Simulation summary

compound	space group	method	remark	highest Γ-point phonon frequency [cm⁻¹]
lanthanum dysprosium oxide	Pnma	r2SCAN+rVV10	without LO-TO splitting	624